hybrid DFT (HSE06) run on Mg(BF4)F (C2/c) finished: theoretical least direct gap = 9.96 eV, theoretical band gap with spin-orbit coupling = 9.92 eV